- CoLaP [I4₁md], biaxial ε∥ = -1.6%, (001) plane: r²SCAN density of states within about 0.2 eV of the Fermi level 0.925 states/eV per atom, energy relative to the unstrained cell 5.401 meV/atom, mean in-plane stress, positive in tension -3.055 GPa
- HfTaSi2C4 [P3m1]: rMS-RPBEl density of states within about 0.2 eV of the Fermi level 0.372 states/eV per atom
- MoSnS₃Te [P3m1], P = 4 GPa: HSE06+D3(BJ) (remark: doubtful) density of states within about 0.2 eV of the Fermi level 0.248 states/eV per atom
- Pt₂Ir₃La [P6/mmm]: TM density of states within about 0.2 eV of the Fermi level 0.801 states/eV per atom